First-principles data

At the r2SCAN ΔSCF on r2SCAN+rVV10 geometries level, a surface In atom (bonded to 5 O, and to F of the adsorbate; 0.9 Å below the adsorbate-free surface's top heavy atom) beside reacted WF6 (split into F5W (on In and O) and F (on In)) on bare bixbyite In2O3(111) (coverage 0.56 per nm²) (remark: its lab check passed, but had no case like this; other products may be lower) shows an In 3d5/2 relative binding energy (substrate line set to zero) of -0.10 eV, an initial-state contribution to the substrate-referenced indium 3d5/2 binding-energy shift of -0.32 eV and a ΔBE_final(In 3d5/2) vs. substrate peak of 0.22 eV.
At the PBEsol ΔSCF on r2SCAN+rVV10 geometries level, an In atom (bonded to 3 Co of the surface) of reacted InCl3 (split into In (on Co) and 3 × Cl (on Co)) on Co(0001) (clean surface) (coverage 1.19 per nm²) (remark: not checked against measurements; other products may be lower) shows an E_B(In 3d5/2) + Φ(adsorbate-free surface) − E_B(In 3d5/2 of In bonded to 3 Cl in gas-phase InCl₃) of -4.16 eV.
According to PBEsol ΔSCF on r2SCAN+rVV10 geometries, an In atom (bonded to 3 Br, and to O of the surface) of intact adsorbed InBr3 on (101) face of alpha-cristobalite SiO₂ carrying 4.9 hydroxyls per square nanometre as single silanols (coverage 0.61 per nm²) (remark: not checked against measurements) has an In 3d5/2 BE shift from In with 3 bonded Br neighbors in InBr₃ vapor of -1.28 eV.
According to PBEsol ΔSCF on r2SCAN+rVV10 geometries, a surface In atom (bonded to 3 P, and to N of the adsorbate; 0.4 Å below the adsorbate-free surface's top heavy atom) beside intact adsorbed pyridine on clean InP(110) (coverage 0.68 per nm²) (remark: its lab check passed, but had no case like this) has an In 3d5/2 relative binding energy (substrate line set to zero) of 0.02 eV.